Q: What does DFT-HSE06 give for InGa2As3 (P3m1)?
A: The calculated band gap is 0.7 eV.